Calculated properties

Ra5Nb4O15 (P-3m1, No. 164) (temperature: 300) was studied in Boltzmann equation in the hybrid HSE06, where its mode-averaged relative phonon linewidth ⟨Γ/ω⟩ (HSE06 + BTE, 300 K) equals 17.04 %.